Computed values

Calculations on the isolated neutral C–Cd diatomic system (ΔE = E_pair − ΣE_atom, lowest electronic state identified) with scalar-relativistic PBE0 (remark: not checked against measurements) yield an interaction energy ΔE_int at 1.6 Å of 1.982 eV, an interaction energy ΔE_int at 1.8 Å of -0.158 eV and an interaction energy ΔE_int at 2 Å of -0.915 eV.